Simulation summary

a-InGaZnO4 at a low density of 5.53 g/cm³, O atom (neighbours Zn at 1.95 Å (which has 3 O), Zn at 1.95 Å (4 O), In at 2.08 Å (5 O); 3.38 Å from the defect) at an O vacancy (charge 0; the missing O was bonded to 1 In, 1 Ga and 2 Zn; nearest metals In at 1.9 Å, Zn at 2.0 Å, Zn at 2.2 Å, Ga at 2.3 Å and Zn at 3.6 Å) | LAK on r2SCAN geometries (remark: such values missed their lab check; a learned potential made the glass) | NQCC C_Q for ¹⁷O 3.74 MHz | electric field gradient asymmetry parameter 0.53
amorphous In-Zn oxide (In:Zn = 1:5), O atom (bonded to 1 In and 3 Zn at 1.95 to 2.22 Å), defect-free, quenched sample 2 | DFT (r2SCAN) (remark: such values missed their lab check; a learned potential made the glass) | NQCC C_Q for ¹⁷O 2.15 MHz | electric field gradient asymmetry parameter 0.38